DFT results

According to r²SCAN+rVV10, SnGaCuS4 (I-4, #82) has a ΔHf of -0.59 eV per atom.

At the r2SCAN level, HgCd2 (I4/mmm) shows a ΔHf of 0.00 eV per atom.

According to r2SCAN, potassium bismuth disulfide (R-3m, #166) has a ΔHf of -0.93 eV per atom.

At the r²SCAN+rVV10 level, Cd3Se2S (Cmc21, #36) shows a ΔHf of -0.75 eV per atom.

At the r2SCAN level, La2Mn3IrSi4 (P-4m2) shows a ΔHf of -0.76 eV per atom.

At the r2SCAN level, Sn3Li4O8 (R-3m, #166) shows a ΔHf of -1.89 eV per atom.

According to r²SCAN+rVV10, In2SiTe (I-42d) has a ΔHf of -0.14 eV per atom.

According to r2SCAN, PdVTi2 (P4/mmm, #123) has a ΔHf of -0.35 eV per atom.

According to r2SCAN, CoY2Se (Cmcm, #63) has a ΔHf of -1.07 eV per atom.

According to r2SCAN, GaMo2C MAX phase has a ΔHf of -0.13 eV per atom.

At the r²SCAN+rVV10 level, beta-diarsenic tritelluride (R-3m, #166) shows a ΔHf of 0.01 eV per atom. In the lab, As2Te3 (C2/m) shows a formation enthalpy of -9 kcal/mol, or -0.078 eV/atom (298 K).

At the r2SCAN level, Ni2SrGe2 (I4/mmm, #139) shows a ΔHf of -0.52 eV per atom.

At the r2SCAN level, Ti3HfN (Pmn21, #31) shows a ΔHf of -0.84 eV per atom.

According to r²SCAN+rVV10, Sb2TeBr (R-3m) has a ΔHf of -0.27 eV per atom.

According to r2SCAN, ordered Sr0.5Ca0.5H2 (P21/m, #11) has a ΔHf of -0.66 eV per atom.

At the r2SCAN level, Th3P4-type La3Te4 shows a ΔHf of -1.86 eV per atom.

At the r2SCAN level, BiSn2Ba2 (Immm, #71) shows a ΔHf of -0.72 eV per atom.

According to r2SCAN, Al2ZnAu7 (I4/mmm, #139) has a ΔHf of -0.23 eV per atom.

According to r²SCAN+U, VIrO5 (C2/c, #15) has a ΔHf of -1.54 eV per atom.

At the r²SCAN+U+rVV10 level, Tutton salt K2Cu(SO4)2·6H2O shows a ΔHf of -1.38 eV per atom.

According to r²SCAN+rVV10, Sn2Cd2As3P (C2, #5) has a ΔHf of -0.17 eV per atom.

According to r2SCAN, Al11O15N (P1, #1) has a ΔHf of -3.13 eV per atom.

At the HSE06 level, osmium sesquisilicide (P-4c2, #116) shows a ΔHf of -0.54 eV per atom. Experimentally, Os2Si3 (Pbcn) has a formation enthalpy of -49.5 kcal/mol, or -0.429 eV/atom (298 K).

At the rev-vdW-DF2 level, PbSc2S (P63/mmc, #194) shows a ΔHf of -1.27 eV per atom.